When In6 N1 Sb5 in Pmmm is calculated with HSE06 hybrid DFT, the calculated E_gap is 0.0 eV.